First-principles data

solid Zn(C4H11NO)(acac)2 (C4H11NO has SMILES CN(C)CCO), molecular crystal, space group P-1, 2 formula units per primitive cell by r²SCAN+rVV10//rev-vdW-DF2 (remark: the same calculation in rev-vdW-DF2 missed its lab check on differences between like compounds) => energy of sublimation in the static-lattice approximation 157.3 kJ/mol, subl. enthalpy (298 K, ΔE<sub>static</sub> − 2RT approximation) 152.4 kJ/mol
solid Ca(C2H12B2N)2(dme) (C2H12B2N has SMILES [BH3-][N+]([BH3-])(C)C), molecular crystal, sp. gr. P-1, Z(primitive) = 4 by PBE0-D4//rev-vdW-DF2 (remark: the same calculation in rev-vdW-DF2 missed its lab check on differences between like compounds) => energy of sublimation in the static-lattice approximation 106.1 kJ/mol, subl. enthalpy (298 K, ΔE<sub>static</sub> − 2RT approximation) 101.2 kJ/mol, dispersion component (D4) of the static energy of sublimation 95.0 kJ/mol
solid Zr(C12H20N)(C7H7) (C12H20N has SMILES CC(C)(C)c1ccc(C(C)(C)C)[n-]1, C7H7 has SMILES C1=CC=C[CH-]C=C1), molecular crystal, sp. gr. P21/c, Z(primitive) = 4 by r²SCAN+rVV10//rev-vdW-DF2 (remark: the same calculation in rev-vdW-DF2 missed its lab check on differences between like compounds) => energy of sublimation in the static-lattice approximation 127.0 kJ/mol, subl. enthalpy (298 K, ΔE<sub>static</sub> − 2RT approximation) 122.0 kJ/mol
solid Ru(C5Me5)(C5H7N2) (C5H7N2 has SMILES Cc1cc(C)[n-]n1), molecular crystal, space group P212121, 4 formula units per primitive cell by PBE0-D4//rev-vdW-DF2 (remark: the same calculation in rev-vdW-DF2 missed its lab check on differences between like compounds) => energy of sublimation in the static-lattice approximation 106.0 kJ/mol, ΔH<sub>subl</sub> at T = 298 K 99.4 kJ/mol, dispersion component (D4) of the static energy of sublimation 105.7 kJ/mol
solid In(py)Br3, molecular crystal, space group Pbca, Z = 8 by rev-vdW-DF2 (remark: this method missed its lab check on differences between like compounds; the crystal's structure is less sure, from a coarse mesh; this functional's sublimation energies depend on the pseudopotentials) => energy of sublimation in the static-lattice approximation 117.2 kJ/mol, ΔH<sub>subl</sub> at T = 298 K 111.8 kJ/mol, ΔE (crystal → unrelaxed gas-phase molecules) 120.9 kJ/mol, negative of the monomer deformation energy in the crystal (−E<sub>def</sub>) -3.7 kJ/mol
solid W(C11H14)(CO)3 (C11H14 has SMILES CC1Cc2ccccc2C1C), molecular crystal, space group P212121, 4 formula units per primitive cell, hypothetical packing copied from the Cr analogue by PBE0-D4//rev-vdW-DF2 (remark: the same calculation in rev-vdW-DF2 missed its lab check on differences between like compounds) => energy of sublimation in the static-lattice approximation 113.8 kJ/mol, subl. enthalpy (298 K, ΔE<sub>static</sub> − 2RT approximation) 108.9 kJ/mol, dispersion component (D4) of the static energy of sublimation 98.6 kJ/mol
sublimation Zn4(C2H7N2)4(Et)4(s) → Zn4(C2H7N2)4(Et)4(g) (C2H7N2 has SMILES CN(C)[NH-]), molecular crystal, sp. gr. P21/c, Z(primitive) = 4 by r²SCAN+rVV10//rev-vdW-DF2 (remark: the same calculation in rev-vdW-DF2 missed its lab check on differences between like compounds) => energy of sublimation in the static-lattice approximation 171.6 kJ/mol, subl. enthalpy (298 K, ΔE<sub>static</sub> − 2RT approximation) 166.6 kJ/mol
solid B3N3H3Br3 (SMILES BrB1NB(Br)NB(Br)N1), molecular crystal, space group Pnma, 4 formula units per primitive cell by r²SCAN+rVV10//rev-vdW-DF2 (remark: the same calculation in rev-vdW-DF2 missed its lab check on differences between like compounds) => energy of sublimation in the static-lattice approximation 93.8 kJ/mol, ΔH<sub>subl</sub> at T = 298 K 90.2 kJ/mol
solid Ti(mmp)2(OtBu)2, molecular crystal, space group P212121, 4 formula units per primitive cell, hypothetical packing copied from the Hf analogue, an ordered model of a disordered crystal by rev-vdW-DF2 (remark: this method missed its lab check on differences between like compounds; this functional's sublimation energies depend on the pseudopotentials) => energy of sublimation in the static-lattice approximation 122.5 kJ/mol, subl. enthalpy (298 K, ΔE<sub>static</sub> − 2RT approximation) 117.5 kJ/mol, ΔE (crystal → unrelaxed gas-phase molecules) 139.7 kJ/mol, negative of the monomer deformation energy in the crystal (−E<sub>def</sub>) -17.2 kJ/mol
the sublimation ZrCl4(s) → ZrCl4(g), chain structure, space group P2/c, 2 formula units per primitive cell by r²SCAN+rVV10//rev-vdW-DF2 (remark: the same calculation in rev-vdW-DF2 missed its lab check on differences between like compounds) => energy of sublimation in the static-lattice approximation 110.2 kJ/mol, ΔH<sub>subl</sub> at T = 298 K 105.4 kJ/mol
solid Zn(Et)2, molecular crystal, space group I41md, 2 formula units per primitive cell by PBE0-D4//rev-vdW-DF2 (remark: the same calculation in rev-vdW-DF2 missed its lab check on differences between like compounds) => energy of sublimation in the static-lattice approximation 63.7 kJ/mol, ΔH<sub>subl</sub> at T = 298 K 59.4 kJ/mol, dispersion component (D4) of the static energy of sublimation 61.3 kJ/mol
solid Ga(C13H35N3Si3)Cl (C13H35N3Si3 has SMILES C[Si](C)(C)[N-]CCN(CC[N-][Si](C)(C)C)[Si](C)(C)C), molecular crystal, SG P21/c, 4 f.u./primitive cell, hypothetical packing modeled on the Al analog by r²SCAN+rVV10//rev-vdW-DF2 (remark: the same calculation in rev-vdW-DF2 missed its lab check on differences between like compounds) => energy of sublimation in the static-lattice approximation 133.2 kJ/mol, subl. enthalpy (298 K, ΔE<sub>static</sub> − 2RT approximation) 128.2 kJ/mol
sublimation Al2(C9H10NO)2(Me)4(s) → Al2(C9H10NO)2(Me)4(g) (C9H10NO has SMILES [O-]C1CCCc2cccnc21), molecular crystal, space group C2, 1 formula unit per primitive cell, an ordered model of a disordered crystal by PBE0-D4//rev-vdW-DF2 (remark: the same calculation in rev-vdW-DF2 missed its lab check on differences between like compounds) => energy of sublimation in the static-lattice approximation 163.9 kJ/mol, subl. enthalpy (298 K, ΔE<sub>static</sub> − 2RT approximation) 158.9 kJ/mol, dispersion component (D4) of the static energy of sublimation 163.5 kJ/mol
solid Zr(C8H9)(C7H7) (C8H9 has SMILES C=CCc1ccc[cH-]1, C7H7 has SMILES C1=CC=C[CH-]C=C1), type: molecular crystal, space group: P21/c, Z (primitive): 4, model: ordered (actual crystal disordered) by PBE0-D4//rev-vdW-DF2 (remark: the same calculation in rev-vdW-DF2 missed its lab check on differences between like compounds) => energy of sublimation in the static-lattice approximation 95.6 kJ/mol, subl. enthalpy (298 K, ΔE<sub>static</sub> − 2RT approximation) 90.6 kJ/mol, dispersion component (D4) of the static energy of sublimation 101.5 kJ/mol
sublimation of NbOCl<sub>3</sub>, chain compound of P-421m symmetry, 4 formula units per primitive unit cell by rev-vdW-DF2 (remark: this method missed its lab check on differences between like compounds; this functional's sublimation energies depend on the pseudopotentials) => energy of sublimation in the static-lattice approximation 120.8 kJ/mol, ΔH<sub>subl</sub> at T = 298 K 116.7 kJ/mol
solid Ti(C14H18Si2)(NEt2)2 (C14H18Si2 has SMILES C[Si]1(C)c2ccc[c-]2[Si](C)(C)c2ccc[c-]21), molecular crystal, space group P21/c, 4 formula units per primitive cell, hypothetical packing copied from the Zr analogue by r²SCAN-D4//rev-vdW-DF2 (remark: the same calculation in rev-vdW-DF2 missed its lab check on differences between like compounds; the molecule's bonding changes as it leaves the crystal) => energy of sublimation in the static-lattice approximation 97.8 kJ/mol, subl. enthalpy (298 K, ΔE<sub>static</sub> − 2RT approximation) 92.9 kJ/mol, dispersion component (D4) of the static energy of sublimation 92.7 kJ/mol